Simulation summary

compound, space group, theory, result
RhLuO3 perovskite, -, DFT (r2SCAN), ρ_calc 9.73 g/cm³; energy above the lowest-energy combination of other phases -34 meV per atom; cohesive energy Ec 6.03 eV atom⁻¹
orthorhombic Bi3Pd, "Ccce, no. 68", DFT (r2SCAN), ρ_calc 11.03 g/cm³; energy above the lowest-energy combination of other phases 47 meV per atom; cohesive energy Ec 2.85 eV atom⁻¹; density of states at the Fermi energy 0.45 per eV per atom
Cs2GeTeS2, C2/m, r2SCAN+rVV10, ρ_calc 4.00 g/cm³; energy above the lowest-energy combination of other phases 29 meV per atom; cohesive energy Ec 3.40 eV atom⁻¹
monoclinic GaCuLi4Se4, "P2_1/m, no. 11", DFT (r2SCAN), ρ_calc 4.20 g/cm³; energy above the lowest-energy combination of other phases 38 meV per atom; cohesive energy Ec 3.37 eV atom⁻¹
monoclinic Ni15La47BaC, "Cm, no. 8", DFT (r2SCAN), ρ_calc 6.40 g/cm³; energy above the lowest-energy combination of other phases 24 meV per atom; cohesive energy Ec 4.27 eV atom⁻¹; density of states at the Fermi energy 0.98 per eV per atom
orthorhombic WTaCN, "Pmm2, no. 25", DFT (r2SCAN), ρ_calc 15.30 g/cm³; energy above the lowest-energy combination of other phases 38 meV per atom; cohesive energy Ec 7.81 eV atom⁻¹; density of states at the Fermi energy 0.08 per eV per atom
cubic BeCd3Se4, "P-43m, no. 215", r2SCAN+rVV10, ρ_calc 5.47 g/cm³; energy above the lowest-energy combination of other phases 37 meV per atom; cohesive energy Ec 3.07 eV atom⁻¹
orthorhombic IrMnB, "Cmcm, no. 63", DFT (r2SCAN), ρ_calc 13.29 g/cm³; energy above the lowest-energy combination of other phases 134 meV per atom; cohesive energy Ec 5.78 eV atom⁻¹; density of states at the Fermi energy 0.63 per eV per atom
orthorhombic ZnMgAs2, "Pca2_1, no. 29", r2SCAN+rVV10, ρ_calc 4.87 g/cm³; energy above the lowest-energy combination of other phases 77 meV per atom; cohesive energy Ec 2.78 eV atom⁻¹
cubic Au3Nd3Sb4, "I-43d, no. 220", DFT (r2SCAN), ρ_calc 9.80 g/cm³; energy above the lowest-energy combination of other phases -59 meV per atom
tetragonal Ru3Ta2La, "P4/mmm, no. 123", DFT (r2SCAN), ρ_calc 12.41 g/cm³; energy above the lowest-energy combination of other phases 13 meV per atom; cohesive energy Ec 6.83 eV atom⁻¹; density of states at the Fermi energy 0.62 per eV per atom
tetragonal ZnBiO2Cl, "P4mm, no. 99", r2SCAN+D4, ρ_calc 6.42 g/cm³; energy above the lowest-energy combination of other phases 40 meV per atom
triclinic In4CdLi4Se5S4, "P-1, no. 2", r2SCAN+rVV10, ρ_calc 4.22 g/cm³; cohesive energy Ec 3.44 eV atom⁻¹
tetragonal Ni4UAs2, "P4_2/mnm, no. 136", DFT (r2SCAN), ρ_calc 10.53 g/cm³; energy above the lowest-energy combination of other phases 7 meV per atom; cohesive energy Ec 4.76 eV atom⁻¹; density of states at the Fermi energy 0.74 per eV per atom
orthorhombic Cr2Mg3O9, "Cmcm, no. 63", DFT (r2SCAN), ρ_calc 2.76 g/cm³; cohesive energy Ec 5.04 eV atom⁻¹
monoclinic Ti9O17, "C2/m, no. 12", DFT (r2SCAN), ρ_calc 4.00 g/cm³; energy above the lowest-energy combination of other phases 25 meV per atom; cohesive energy Ec 6.75 eV atom⁻¹; density of states at the Fermi energy 0.20 per eV per atom